According to GGA-PBE, RuGe (Pm-3m) has an atomic volume of 14.2 Å3/atom.